Computed values

Task: estimate the r²SCAN result for a Ga atom (with a share of the trapped electrons; neighbours O at 1.84, 1.91 and 1.91 Å; nearest metal In at 2.64 Å; 1.71 Å from the defect) at an O vacancy holding one H (charge -1; as H on metal; the missing O was bonded to 1 In, 1 Ga and 1 Zn; nearest metals In at 1.6 Å, Ga at 1.7 Å, Zn at 2.5 Å, Zn at 2.7 Å and Ga at 3.7 Å) in InGaZnO<sub>4</sub> in the amorphous phase (remark: such values missed their lab check; a learned potential made the glass; metals trap two of the electrons, and in HSE06 such forms are almost never as stable as charge +1).
Answer: ⁷¹Ga quadrupolar coupling constant C_Q -12.9 MHz and η (EFG) 0.68